Simulation summary

When single V atom on S-deficient freestanding monolayer 1H-TaS2, one S atom removed from the top surface (where it lands from above) is calculated with rev-vdW-DF2, the Bader charge of V is 0.68 e, the Hirshfeld moment of V is 1.15 μB, the net spin moment is 1.05 μB, the shortest V-S distance is 2.29 Å and the shortest V-Ta distance is 2.61 Å.